Computed values

r²SCAN gives a Zn atom (bonded to 4 O; 3.96 Å from the defect) at an O vacancy holding one H (charge +1; as H on metal; the missing O was bonded to 2 In and 1 Ga; nearest metals In at 2.0 Å, Ga at 2.0 Å, In at 2.1 Å, Ga at 3.0 Å and In at 3.5 Å) in low-density amorphous InGaZnO4 (5.24 g/cm³) (remark: such values missed their lab check; a learned potential made the glass) a QCC C_Q for Zn-67 of 29.2 MHz and an EFG asymmetry parameter η of 0.74.